| Crystal | Case | Theory | Remark | Log10 of the uptake rate on Mo(110) over that on Ta2O5 (150 °C) | Log10 of the uptake rate on Mo(110) over that on Ta2O5 (250 °C) | Log10 of the uptake rate on Mo(110) over that on Ta2O5 (350 °C) |
|---|---|---|---|---|---|---|
| bare Mo(110) versus amorphous Ta2O5 with 4.7 OH per nm² | initial uptake of bis(tert-butylimido)bis(dimethylamido)molybdenum with no inhibitor, precursor at 10 Pa | transition-state theory on r2SCAN+rVV10 (no better than guessing on published processes) | this method missed its lab check on sticking probabilities; first steps on ideal surfaces, not a film's selectivity; one patch of a glass that a learned potential made; the slab has a lower form; this approach missed its lab check on selectivity; uptake on Mo(110) may be too high; uptake on Ta2O5 may be too high | 0.0 | 0.0 | 0.0 |